DFT results

Within DFT (LDA), a 3-layer stack of WS2 in AbA BcB AbA stacking (sites lettered from the bottom, anions in capitals, doped by two symmetric gates, carriers at 300 K, atoms held fixed) (remark: not checked against measurements) is found to have a proportion of carriers residing in layer 1 from the bottom for a total sheet hole density of 0.3×10¹³ cm⁻² of 0.20, a proportion of carriers residing in layer 2 from the bottom for a total sheet hole density of 0.3×10¹³ cm⁻² of 0.60, a proportion of carriers residing in layer 3 from the bottom for a total sheet hole density of 0.3×10¹³ cm⁻² of 0.20, a fraction of free carriers localised on layer 1 from the bottom at an electron concentration of 0.3×10¹³ cm⁻² of 0.31, a fraction of free carriers localised on layer 2 from the bottom at an electron concentration of 0.3×10¹³ cm⁻² of 0.37 and a fraction of free carriers localised on layer 3 from the bottom at an electron concentration of 0.3×10¹³ cm⁻² of 0.31.